Simulation summary

At the PBE0-D3(BJ) level, the gas-phase reaction SeEt2 + H2O → SeEt(OH) + C2H6 shows a transition-state imaginary wavenumber (magnitude) of 1731 1/cm, an O-H distance of the breaking bond at the TS of 1.334 Å, a Se-C distance of the breaking bond at the TS of 2.568 Å, a r‡(C···H), forming of 1.301 Å and a r‡(Se···O), forming of 2.156 Å.
At the PBE0-D3(BJ) level, the gas-phase reaction Mo(OtBu)6 + H2O → Mo(OH)(OtBu)5 + tBuOH shows a transition-state imaginary wavenumber (magnitude) of 160 1/cm, an O-H distance of the breaking bond at the TS of 1.047 Å, a Mo-O distance of the breaking bond at the TS of 2.238 Å, a r‡(O···H), forming of 1.360 Å and a r‡(Mo···O), forming of 2.476 Å.
At the PBE0-D3(BJ) level, the gas-phase reaction Hf(vinyl)(NMe2)3 → HfH(NMe2)3 + C2H2 shows a transition-state imaginary wavenumber (magnitude) of 358 1/cm, a C-H distance of the breaking bond at the TS of 1.883 Å, a Hf-C distance of the breaking bond at the TS of 2.500 Å and a r‡(Hf···H), forming of 1.882 Å.
According to PBE0-D3(BJ), the gas-phase reaction AlMe2(OiPr) → AlHMe2 + Me2CO has a transition-state imaginary wavenumber (magnitude) of 186 1/cm, a C-H distance of the breaking bond at the TS of 2.179 Å, an Al-O distance of the breaking bond at the TS of 1.965 Å and a r‡(Al···H), forming of 1.652 Å.
According to PBE0-D3(BJ), the gas-phase reaction Te(OEt)2 + H2O → Te(OH)(OEt) + EtOH has a transition-state imaginary wavenumber (magnitude) of 345 1/cm, an O-H distance of the breaking bond at the TS of 1.404 Å, a Te-O distance of the breaking bond at the TS of 2.171 Å, a r‡(O···H), forming of 1.070 Å and a r‡(Te···O), forming of 2.224 Å.
According to PBE0-D3(BJ), the gas-phase reaction ZnF2 + H2S → ZnF(SH) + HF has a transition-state imaginary wavenumber (magnitude) of 590 1/cm, a S-H distance of the breaking bond at the TS of 1.505 Å, a Zn-F distance of the breaking bond at the TS of 1.914 Å, a r‡(F···H), forming of 1.349 Å and a r‡(Zn···S), forming of 2.360 Å.
At the PBE0-D3(BJ) level, the gas-phase reaction SiHMe(OEt)2 + H2O → SiHMe(OH)(OEt) + EtOH shows a transition-state imaginary wavenumber (magnitude) of 688 1/cm, an O-H distance of the breaking bond at the TS of 1.342 Å, a Si-O distance of the breaking bond at the TS of 1.841 Å, a r‡(O···H), forming of 1.095 Å and a r‡(Si···O), forming of 1.922 Å.
According to ωB97M-V, the gas-phase reaction InH2(iPr) → InH + C3H8 (remark: a structure keeps a stray imaginary mode) has a transition-state imaginary wavenumber (magnitude) of 1254 1/cm, an In-H distance of the breaking bond at the TS of 1.669 Å, an In-C distance of the breaking bond at the TS of 2.521 Å and a r‡(C···H), forming of 1.872 Å.